First-principles data

tetragonal Pb2HfZrO6 (I4mm)
functional: PBEsol
density: 9.086 g/cm³
mean distance to the nearest neighbour: 2.132 Å
lattice constant a: 5.814 Å
lattice constant c: 8.436 Å
mean distance from the Zr site to its 6 nearest neighbours: 2.090 Å

HfTiO4 (P-4m2), at 20 GPa
functional: GW (G0W0@PBE)
computed band gap: 4.04 eV
experiment: HfTiO4 (orthorhombic, Pbcn): optical gap = 3.42 eV (film, annealed, indirect allowed transition, XPS Hf:Ti 0.38:0.62, optical absorption)

monoclinic TiSn3S4Te4 (C2/m)
functional: LAK
density of states within about 0.4 eV of the Fermi level: 0.316 states/eV per atom

rutile RuO2
functional: PBE
density of states within about 0.2 eV of the Fermi level: 0.585 states/eV per atom
shear modulus (Hill average): 99.02 GPa
Young's modulus (Hill average): 263.2 GPa
elastic constant C11: 294.1 GPa
elastic constant C12: 237.9 GPa
elastic constant C13: 189.4 GPa

monoclinic Co8Si3Ge (Pm), -1% uniaxial deformation along [010]
functional: MACE-MPA-0 (machine-learned potential)
energy relative to the unstrained cell: 0.830 meV/atom
uniaxial stress, positive in tension: -2.438 GPa

orthorhombic InAlN2 (Pmc21), (001) plane strained biaxially by +2.4%, remaining dimensions unchanged
functional: PBE
lowest optical phonon at the zone centre (negative if imaginary): 95.77 cm⁻¹

hexagonal Ga3V3N8 (P-6)
functional: SevenNet-0 (machine-learned potential)
remark: without LO-TO splitting
top optical phonon: 823 cm-1

monoclinic Ti4GeSi7 (C2), -3.6% uniaxial deformation along [010]
functional: PBEsol
lattice constant a: 4.805 Å
lattice constant b: 7.931 Å
lattice constant c: 8.550 Å
density: 4.696 g/cm³
mean distance to the nearest neighbour: 2.523 Å
shortest distance from Si to its first shell of neighbours: 2.493 Å

trigonal Mn5Pd (P-3m1)
functional: PBEsol
density: 9.517 g/cm³
mean distance to the nearest neighbour: 2.398 Å
lattice constant a: 2.517 Å
lattice constant c: 24.24 Å
mean distance from the Mn site to its 12 nearest neighbours: 2.479 Å

Sn3Si7C2 (P3m1)
functional: r2SCAN
remark: doubtful: it includes the strain energy of another functional's geometry
energy of formation: 0.82 eV/atom

BaMnAu2 (P4/mmm), +1% biaxial strain in the (110) plane, other dimensions held
functional: PBEsol
mean distance to the nearest neighbour: 2.951 Å
shortest distance from Au to its first shell of neighbours: 2.802 Å
longest distance from Au to its first shell of neighbours: 2.823 Å

orthorhombic ZrTiV2Si4 (Pmmm)
functional: r2SCAN
remark: doubtful: it includes the strain energy of another functional's geometry
energy of formation: -0.37 eV/atom